| crystal | space group | system | method | calculated energy gap [eV] |
|---|---|---|---|---|
| TiNbCN(110) slab | I4$_1$md | 9.2 Å thick layer | BEEF-vdW | 0.00 |